PW6B95-D3(BJ)//ωB97X-D3(BJ) gives the gas-phase protolysis SiBr4 + HI → SiBr3I + HBr a reaction enthalpy at 298 K of 9.4 kJ/mol.
PW6B95-D3(BJ)//ωB97X-D3(BJ) predicts that the gas-phase protolysis IrF6 + HN(CH3)2 → Ir(N(CH3)2)F5 + HF (remark: the same calculation in ωB97M-V missed its lab check on transition metals' reaction enthalpies; spin-contaminated; strong spin-orbit coupling is left out) has a reaction enthalpy at 298 K of -185.8 kJ/mol.
PW6B95-D3(BJ)//ωB97X-D3(BJ) gives the gas-phase ligand-exchange reaction Ni(CH2CHCH2)2 + Zn(C2H5)2 → Ni(CH2CHCH2)(C2H5) + Zn(CH2CHCH2)(C2H5) (remark: not checked against measurements) a reaction enthalpy at 298 K of 90.2 kJ/mol.
ωB97M-V//ωB97X-D3(BJ) predicts that the gas-phase reaction MoCl5 + cyclo[NHSiH2NHSiH2] → Mo(NHSiH2NHSiH2Cl)Cl4 (second reactant: a molecular model of a silazane ring of two Si; surface modeled: silicon nitride) (remark: not checked against measurements; a structure keeps a stray imaginary mode) has a reaction enthalpy at 298 K of -166.0 kJ/mol, a Gibbs energy of reaction at 100 °C and 1 bar of -104.6 kJ/mol, a Gibbs energy of reaction at 200 °C and 1 bar of -86.9 kJ/mol, a Gibbs energy of reaction at 300 °C and 1 bar of -69.2 kJ/mol and a Gibbs energy of reaction at 400 °C and 1 bar of -51.4 kJ/mol.
ωB97M(2)//PBE0-D3(BJ) predicts that the gas-phase reaction LaCl3 + H2O → LaCl2(OH) + HCl (remark: not checked against measurements) has a reaction enthalpy at 298 K of 39.2 kJ/mol.
ωB97M-V//PBE0-D3(BJ) predicts that the gas-phase reaction CH2CHNH2 → CH2CH + NH2 (remark: not checked against measurements) has a reaction enthalpy at 298 K of 432.9 kJ/mol.
ωB97M-V//ωB97X-D3(BJ) gives the gas-phase oxygen transfer RhCp + N2O → RhOCp + N2 (remark: this method missed its lab check on transition metals' reaction enthalpies) a reaction enthalpy at 298 K of -248.0 kJ/mol, a Gibbs energy of reaction at 100 °C and 1 bar of -248.6 kJ/mol, a Gibbs energy of reaction at 200 °C and 1 bar of -248.3 kJ/mol, a Gibbs energy of reaction at 300 °C and 1 bar of -248.0 kJ/mol and a Gibbs energy of reaction at 400 °C and 1 bar of -247.7 kJ/mol.
ωB97M-V//ωB97X-D3(BJ) gives the silylation channel of the gas-phase SnCl2 + SiH4 reaction leading to Sn(SiH3)Cl + HCl (remark: not checked against measurements) a reaction enthalpy at 298 K of 135.1 kJ/mol, a Gibbs energy of reaction at 100 °C and 1 bar of 129.6 kJ/mol, a Gibbs energy of reaction at 200 °C and 1 bar of 128.1 kJ/mol, a Gibbs energy of reaction at 300 °C and 1 bar of 126.5 kJ/mol and a Gibbs energy of reaction at 400 °C and 1 bar of 124.9 kJ/mol.